First-principles data

crystal, system, functional, remark, shortest bond length between an O atom of the adsorbate and an Ta atom of the surface [angstrom]
"MeCHO adsorbed on bare θ-TaN(0001), ending in Ta", "adsorbed as the whole molecule, 1.12 per square nanometre", rev-vdW-DF2, "the surface is metastable, as it has a lower form", 2.12
atomic oxygen on the bare Ta(110) surface, surface coverage 0.81 /nm², RPBE, -, 2.06